DFT results

crystal & space group & case & functional & remark & isotropic component of the aluminum-27 hyperfine interaction [MHz] & axial part b of the aluminum-27 hyperfine interaction (A∥ = A$_{iso}$ + 2b) [MHz] \\
\hline
wurtzite aluminum nitride & P6$_{3}$mc & carbon-for-nitrogen substitution paired with a scandium-for-aluminum substitution (C$_{\mathrm{N}}$–Sc$_{\mathrm{Al}}$), charge 0, spin 1/2, about C3v symmetry, nucleus: Al with 3 N at 1.88 to 1.90 Å and 1 C at 1.95 Å, 1.95 Å from the atom with the most spin, mean of 3 alike & r2SCAN on HSE06 geometries & the isotropic part lacks core polarization & -28.5 & 1.39 \\